[PBEsol on HSE06 geometries] beta-Ga2O3, technetium substituting for gallium, charge +1, spin 3/2, on the Ga site with 6 O at a mean 2.00 Å, about Cs symmetry: total spin population on the Ga atoms = 0.09 electrons, total spin population on the O atoms = 0.66 electrons, total spin population on the Tc atoms = 2.25 electrons
[PBEsol on HSE06 geometries] GaN, iridium substituting for gallium, charge -1, spin 3/2, about C3v symmetry: total spin population on the Ga atoms = 0.26 electrons, total spin population on the Ir atoms = 1.78 electrons, total spin population on the N atoms = 0.96 electrons
[HSE06] GaP, manganese substituting for gallium, charge 0, spin 2, about C3v symmetry: total spin population on the Ga atoms = 0.10 electrons, total spin population on the Mn atoms = 4.44 electrons, total spin population on the P atoms = -0.54 electrons
[HSE06] InGaZnO4 [P2/m], magnesium–lithium defect pair (Mg_{Zn}–Li_{Zn}), Ga and Zn ordered in rows, charge 0, spin 1/2, about C1 symmetry: total spin population on the Ga atoms = -0.01 electrons, total spin population on the In atoms = 0.00 electrons, total spin population on the Li atoms = -0.01 electrons, total spin population on the Mg atoms = 0.00 electrons, total spin population on the O atoms = 1.02 electrons, total spin population on the Zn atoms = 0.00 electrons
[DD-PBE0 on HSE06 geometries] monoclinic ZrO2 [P2_1/c], gallium–gallium defect pair (Ga_{Zr}–Ga_{Zr}), charge -1, spin 1/2, about C1 symmetry (remark: this charge is never the stable one): total spin population on the Ga atoms = -0.01 electrons, total spin population on the O atoms = 1.02 electrons, total spin population on the Zr atoms = -0.01 electrons